According to r2SCAN, Y-doped wurtzite AlN with Y on 16.7% of cation sites ((0001) layer under equibiaxial strain of +2%, one Al40Y8N48 special quasi-random cell, domain-wall-free polarity inversion through the h-BN-like layered structure) has a spontaneous polarization (half the charge switched along c) of 109.8 μC/cm².
According to LDA, Y-doped wurtzite GaN with Y on 16.7% of cation sites ((0001) layer under equibiaxial strain of +3%, one Ga40Y8N48 special quasi-random cell, domain-wall-free polarity inversion through the h-BN-like layered structure) has a spontaneous polarization (half the charge switched along c) of 108.6 μC/cm².